With r2SCAN+U, we obtain for Rb2FeIF6 (space group #139) an avg. Bader vol. (Rb) of 30.7 Å^3, an avg. Bader vol. (Fe) of 7.2 Å^3, an avg. Bader vol. (I) of 35.7 Å^3 and an avg. Bader vol. (F) of 17.1 Å^3.